Simulation summary

(100)-oriented La2SnO surface in P4/nmm, #129, t_film = 9.4 Å; r2SCAN; mean NN distance: 2.601 angstrom; extent of the slab's atomic coordinates along the surface normal: 7.359 angstrom; separation of the closest pair of atoms: 2.265 angstrom
Hf3FeRh2 in P4/mmm, (101) surface, 11.9 Å film; LDA; calculated band gap: 0.00 eV
Ir3Rh2 in I4/mmm, #139, substitutional manganese on the rhodium site, 1 of 10 replaced; PBEsol+DMFT; largest paramagnetic-state d-shell local moment at long times: 2.828 μ_B; maximum short-time (τ = 0) d-shell moment: 3.240 μ_B
Ni9Hf4Ti5 in P31m; SCAN; N(E) within ~0.4 eV of E_F: 0.747 states/eV per atom; degree of spin polarisation around E_F: 18.48 %; largest on-site spin moment: 0.469 μ_B
CaSi3 in I4/mmm, As substituting for Si (site 2 of 2), 1 in 48; LDA; N(E) within ~0.4 eV of E_F: 0.331 states/eV per atom
Al3P2Sb in P-4m2, #115; PBEsol; calculated largest gap near E_F: 0.537 eV; calculated ε(lowest unoccupied) − ε(highest occupied): 0.537 eV
(010)-oriented U2CrN3 surface in Immm, #71, t_film = 7.4 Å; r2SCAN (remark: doubtful); N(E) within ~0.2 eV of E_F: 0.650 states/eV per atom; degree of spin polarisation around E_F: 74.08 %; largest on-site spin moment: 3.141 μ_B
(001)-oriented MnGaGe surface in I4/mmm, #139, t_film = 17.2 Å; HSE06; magnetization M: 1.11 μB per atom
Sr2Au2Al in Fdd2, #43, neutral aluminum antisite on the gold site, simulation box of 30 atoms; HSE06; N(E) within ~0.4 eV of E_F: 0.474 states/eV per atom
(010)-oriented MnPt3Cu surface in Cmcm, #63, t_film = 9.2 Å; r²SCAN+rVV10 (remark: not the ground state); E_vac − E_F: 5.64 eV
LaYb3S6 in P21/m, Cl substituting for S (site 1 of 6), 1 in 24; PBEsol; substitution energy: -1.85 eV
ZrCrB in P4/nmm, #129, neutral native boron interstitial, 24-atom cell, μ_i = μ_i(pure element); HSE06 (remark: doubtful: it includes the strain energy of another functional's geometry); formation energy: 0.86 eV
Ba4Mg5La in P4/mmm; SevenNet-0 (machine-learned potential); lowest zone-centre optic mode frequency (negative when imaginary): 28.32 1/cm
Sc4PtAu2Zn in R-3m; vdW-DF2 (remark: doubtful: it includes the strain energy of another functional's geometry); formation energy per atom: -0.81 eV/atom
RbNaZnS2 in C2/c, (001) surface, 10.6 Å film; LDA; IP: 4.52 eV
MoNi5 in Cmmm, #65; PET-OMat-S (machine-learned potential); Hill shear modulus: 93.78 GPa; Young's modulus (Voigt–Reuss–Hill average): 245.0 GPa; isotropic Poisson ratio (VRH): 0.306; polycrystalline longitudinal elastic wave velocity v_l: 5.981 km/s; S-wave velocity of the polycrystalline material: 3.161 km/s; θ_D^el: 466.3 K
indium sesquitelluride (In2Te3) in R-3c, #167, (10-11) surface, t_film = 12.2 Å; vdW-DF; IP: 5.11 eV
(001)-oriented RhCu surface in I41/amd, #141, t_film = 11.1 Å; HSE12; calculated band gap: 0.00 eV
Ga8SeS7 in Cm; rev-vdW-DF2; formation energy per atom: -0.72 eV/atom
CaZrP2, (11-20) thin film, slab thickness of about 9 Å, indexed in the ordered cell, Ca atoms nearest the surface replaced with Mg; r2SCAN (remark: doubtful: so small a gap may close between the k-points); calculated band gap: 0.05 eV
titanium(II) chloride (TiCl2) in R3m, #160, atomically thin sheet, 1-layer; r²SCAN+rVV10; IP: 4.38 eV
(11-20)-oriented Sr2PdZn surface in R3m, #160, t_film = 6.6 Å; PBEsol; N(E) within ~0.2 eV of E_F: 0.645 states/eV per atom
(11-20)-oriented CaAg2S2 surface in P-3m1, #164, t_film = 6.2 Å; HISS; calculated band gap: 2.41 eV
ThSe2Cl2 in C2/m, #12, atomically thin sheet, 1-layer; HSE06+D3(BJ); calculated band gap: 2.94 eV